DFT results

According to optB88-vdW//r2SCAN+rVV10, the reaction [C4H10O3P]* + Mo(cht)(CO)3 → [C4H10O3P]Mo(cht)(CO)2* + CO (Mo(cht)(CO)3 = tricarbonyl(cycloheptatriene)molybdenum) at a full inhibitor layer of butylphosphonic acid (bound by BuPO3H2 + OH* → PC4H10O3* + H2O; 3.4 per nm²) on a-SiO2 slab with 4.1 surface OH per nm² (1.45 nm² cell) (remark: not checked against measurements; a spectator ligand has slipped on or left its metal; an unconfirmed saddle; one patch of a glass that a learned potential made; the slab has a lower form) has a transition-state level, with the zero of energy at the separated reactants of 0.74 eV and a barrier height measured from the adsorbed state of 1.71 eV.
According to r2SCAN+rVV10, the reaction HfCp(NMe2)3 → Hf(C5H5)(NMe2)2* + NMe2* (HfCp(NMe2)3 = (cyclopentadienyl)tris(dimethylamido)hafnium) at a full inhibitor layer of butylphosphonic acid (bound by BuPO3H2 → PC4H10O3* + ½ H2; 5.4 per nm²) on clean Cu(111) surface (1.48 nm² cell) (remark: not checked against measurements; a surface atom is drawn up, over an unknown barrier; from a constrained structure, not a true saddle; its electronic state is in doubt; the inhibitors move aside, over an unknown barrier) has a transition-state level, with the zero of energy at the separated reactants of 3.27 eV, a barrier height measured from the adsorbed state of 3.85 eV and a transition-state energy difference between the inhibited and uninhibited surfaces (inhibited − uninhibited, each at its best site) of 4.04 eV.